DFT results

formula; symmetry; case; functional; computed width of the largest electronic gap close to E_F [eV]; computed gap between the highest occupied and lowest unoccupied levels [eV]
Sn4S7Se; No. 160; S_i[0], 24 atoms/cell; HSE06@PBE; 1.067; 1.067
Si6GeC5; P31m; neutral Si vacancy (site 1 of 3), 36-atom cell; r2SCAN+D3(BJ); 0.916; 0.050
lithium chromium titanate (LiCrTiO4); No. 74; -; PBE; 1.163; 1.163
SnGe2O6; No. 5; Ge_i[0], 36 atoms/cell; HSE06@PBE; 2.883; 2.883